Crystal & Symmetry & Functional & Result \\
\hline
Li(NH₃)B₃H₈ & No. 9 & r²SCAN+rVV10 & field gradient Vzz (Li) -0.191 ×10²¹ V/m²; field gradient's asymmetry (Li) 0.51; quadrupole coupling size (Li) 0.184 MHz; highest NQR line (Li) 0.096 MHz; field gradient Vzz (N) -7.38 ×10²¹ V/m²; field gradient's asymmetry (N) 0.06 \\
La₄PdSi₃ & No. 25 & r2SCAN & states at the Fermi level 0.62 per eV per atom \\
FeIrGa & P-62m & r2SCAN & mean Bader basin volume (Fe) 10.8 Å³; mean Bader basin volume (Ir) 19.3 Å³; mean Bader basin volume (Ga) 11.9 Å³ \\
Ti₂FeGe₂ & No. 12 & r2SCAN & mean Bader basin volume (Ti) 11.3 Å³; mean Bader basin volume (Fe) 13.4 Å³; mean Bader basin volume (Ge) 19.9 Å³ \\
Tm₅S₇ & No. 12 & r2SCAN & plasma frequency 2.27 eV; rms Fermi velocity 6.31 ×10⁵ m/s; resistivity times mean free path 61.7 ×10⁻¹⁶ Ω m²; lowest plasma frequency 0.97 eV; highest plasma frequency 3.44 eV; resistivity times mean free path along best axis 27.6 ×10⁻¹⁶ Ω m² \\
C₇H₁₀B₂O₅ & No. 2 & r²SCAN+rVV10 & shear modulus 7.4 GPa; Young's modulus 19.2 GPa; Poisson ratio 0.31; density 1.50 g/cm³; hydrostatic bulk modulus 12.8 GPa; universal anisotropy index 4.7 \\
BaAuZn₂Sn & No. 107 & r2SCAN & permittivity at 633 nm (ε1) -0.05; permittivity at 633 nm (ε2) 22 \\
Na₂Cu₂F₇ & No. 74 & HSE06 & theoretical band gap 0.87 eV \\